compound	symmetry	lab value	method	result
YInF<sub>6</sub>	Pmn2<sub>1</sub>, No. 31	-	r2SCAN+rVV10	average electron effective mass 0.62 m_e
KLiBeS<sub>2</sub>	I-4m2, No. 119	-	r²SCAN	formation enthalpy -1.33 eV atom⁻¹
BiHgO<sub>2</sub>Cl	C2/c, No. 15	-	r2SCAN+rVV10	calculated energy band gap 2.23 eV
KBBr<sub>4</sub>	P4/nbm, No. 125	-	r²SCAN	formation enthalpy -1.01 eV atom⁻¹
SrCaBe<sub>4</sub>As<sub>4</sub>	P4/mmm, No. 123	-	r2SCAN+rVV10	formation enthalpy -0.71 eV atom⁻¹
Y3Ni2PdTl3	P-6	-	r²SCAN	volume per atom 20.9 Å^3/atom
ThAl<sub>3</sub>	P6<sub>3</sub>/mmc, No. 194	band gap 0 eV (a metal, no gap)	r²SCAN	calculated energy band gap 0.00 eV
LiSrPt	P6<sub>3</sub>/mmc, No. 194	-	GGA-PBE	crystallographic density D<sub>x</sub> 6.89 g/cm³; cohesive energy 3.51 eV atom⁻¹; DOS at E<sub>F</sub> 0.53 per eV per atom